Computed values

crystal	system	theory	remark	stable charge state for E_F from E_V to E_C in GaN [e]
H_i near the SiO2/GaN interface, both polar faces of GaN	2.4 Å into amorphous SiO2 from interface 2, N face (000-1) of GaN against SiO2, bonded to 1 O at charge +1 and to 1 Ga at charge -1	r²SCAN	one site in one model; shallow levels aren't counted	1